1. FeCo2Rh in I4/mmm: HSE (remark: doubtful: the run may have ended in a false, metastable or unconverged electronic or spin state) net magnetization 2.08 μB/atom
2. chalcopyrite lithium aluminum telluride: GGA-PBEsol effective mass of electrons 0.38 m₀
3. tetragonal ZnCoSe2 in No. 115: r2SCAN+rVV10 (remark: not the ground state) compression modulus 26 GPa
4. SrGeF in R-3m, +4.5% shear strain between [1-100] and [11-20]: MGGAC calculated band gap 1.20 eV